{"formula": "extra rhodium atom in sp² amorphous BN", "case": "charge +1, mean over cells' lowest sites", "xc": "DFT-r2SCAN", "remark": "this method missed its lab check; the glass is a bond-switching model; the guest binds to a flaw of the glass in some cells", "shortest interatomic distance from Rh [angstrom]": 2.03}